Computed values

| formula | space group | method | result | observed |
|---|---|---|---|---|
| Ge4MoO11 | P-1 | DFT-r2SCAN | mass per unit volume 5.98 g/cm3; energy relative to competing phases 45 meV atom⁻¹; cohesion energy 5.11 eV per atom | - |
| HoCuO3 | P63cm | r2SCAN+U | mass per unit volume 7.62 g/cm3; energy relative to competing phases 99 meV atom⁻¹; total DOS at the Fermi energy 0.09 per eV per atom | - |
| La2Si2As2P3H | P21 | DFT-r2SCAN | mass per unit volume 4.49 g/cm3; energy relative to competing phases 29 meV atom⁻¹; cohesion energy 4.36 eV per atom | - |
| Zn3In | P63/mmc | r2SCAN+rVV10 | mass per unit volume 7.45 g/cm3; energy relative to competing phases 125 meV atom⁻¹; cohesion energy 1.80 eV per atom; total DOS at the Fermi energy 0.31 per eV per atom | - |
| ZnSc12N13 | I4/m | DFT-r2SCAN | mass per unit volume 4.45 g/cm3; energy relative to competing phases 60 meV atom⁻¹; cohesion energy 6.26 eV per atom; total DOS at the Fermi energy 0.16 per eV per atom | - |
| K2ZnV2O7 | P42/mnm | r2SCAN+U | mass per unit volume 3.00 g/cm3; energy relative to competing phases -17 meV atom⁻¹ | - |
| AlBO3 | P6322 | DFT-r2SCAN | mass per unit volume 3.53 g/cm3; energy relative to competing phases 102 meV atom⁻¹; cohesion energy 6.52 eV per atom | - |
| Cd(ClO4)2 | P-3m1 | optB86b-vdW | mass per unit volume 3.19 g/cm3; energy relative to competing phases 289 meV atom⁻¹ | - |
| La6Ga24Sb29 | P-3m1 | DFT-r2SCAN | mass per unit volume 5.67 g/cm3; energy relative to competing phases 34 meV atom⁻¹; cohesion energy 3.27 eV per atom; total DOS at the Fermi energy 0.12 per eV per atom | - |
| Ba16Ga8TaNb7O48 | I4mm | DFT-r2SCAN | mass per unit volume 6.87 g/cm3; energy relative to competing phases 11 meV atom⁻¹; cohesion energy 6.00 eV per atom | - |
| ordered Tc2Ge0.5Si0.5 | P4/mmm | DFT-PBEsol | mass per unit volume 10.16 g/cm3; energy relative to competing phases 3 meV atom⁻¹; total DOS at the Fermi energy 0.50 per eV per atom | - |
| LuCoGe | P-62m | DFT-r2SCAN | mass per unit volume 9.97 g/cm3; energy relative to competing phases 22 meV atom⁻¹; cohesion energy 4.93 eV per atom; total DOS at the Fermi energy 0.24 per eV per atom | - |
| BiInO2 | Cmcm | r2SCAN+rVV10 | mass per unit volume 8.49 g/cm3; energy relative to competing phases 200 meV atom⁻¹; cohesion energy 4.00 eV per atom; total DOS at the Fermi energy 0.27 per eV per atom | - |
| VO(PO4) | C2 | r2SCAN+U | mass per unit volume 3.38 g/cm3; energy relative to competing phases 22 meV atom⁻¹ | - |
| CaY4PtAu9 | I4mm | DFT-r2SCAN | mass per unit volume 12.60 g/cm3; energy relative to competing phases 27 meV atom⁻¹; cohesion energy 4.56 eV per atom; total DOS at the Fermi energy 0.36 per eV per atom | - |
| Cu2GeTe3 | Pm | r2SCAN+rVV10 | mass per unit volume 6.25 g/cm3; energy relative to competing phases 82 meV atom⁻¹; cohesion energy 3.34 eV per atom; total DOS at the Fermi energy 0.34 per eV per atom | Cu2GeTe3 (tetragonal): density 6.13 g/cm³ (X-ray density from measured cell) |
| ordered RuGa0.5Al0.5 | Fm-3m | r2SCAN+rVV10 | mass per unit volume 9.35 g/cm3; energy relative to competing phases 7 meV atom⁻¹; cohesion energy 5.56 eV per atom; total DOS at the Fermi energy 0.81 per eV per atom | - |
| ZrTiSi | P-62m | DFT-r2SCAN | mass per unit volume 5.26 g/cm3; energy relative to competing phases -47 meV atom⁻¹; cohesion energy 5.86 eV per atom; total DOS at the Fermi energy 0.52 per eV per atom | - |
| Be2(BO3)(OH)·H2O | P1 | r2SCAN+rVV10 | mass per unit volume 2.09 g/cm3; energy relative to competing phases -1 meV atom⁻¹; cohesion energy 5.37 eV per atom | Be2(BO3)(OH)(H2O) (berborite, 1T, P3): density 2.05 g/cm³ (calculated from X-ray cell) |
| NiSiP | P213 | DFT-r2SCAN | mass per unit volume 4.67 g/cm3; energy relative to competing phases 269 meV atom⁻¹; cohesion energy 4.37 eV per atom; total DOS at the Fermi energy 0.59 per eV per atom | - |
| Pt3Ga2 | R-3c | DFT-PBEsol | mass per unit volume 15.61 g/cm3; energy relative to competing phases 151 meV atom⁻¹; total DOS at the Fermi energy 0.18 per eV per atom | - |
| Cs2TlP7 | Cc | r2SCAN+rVV10 | mass per unit volume 3.69 g/cm3; energy relative to competing phases 16 meV atom⁻¹; cohesion energy 3.24 eV per atom | - |
| BaRu2O6 | P-31m | DFT-r2SCAN | mass per unit volume 5.38 g/cm3; energy relative to competing phases -36 meV atom⁻¹; cohesion energy 5.17 eV per atom | - |
| Sr3WO6 | Pnma | r2SCAN+U | mass per unit volume 6.31 g/cm3; energy relative to competing phases -21 meV atom⁻¹ | - |